{"formula": "V_Si close to the interface between nitrided SiO2 and the polar faces of 4H-SiC", "case": "3.2 Å into 4H-SiC from interface 1, Si face (0001) of 4H-SiC against nitrided SiO2", "xc": "HSE06 hybrid DFT", "remark": "one site in one model; a metastable level; the defect moves or rebonds away from this site; a broken-symmetry spin state; this method missed its lab check", "E_t − E_v (0/-1), 4H-SiC [eV]": 2.21}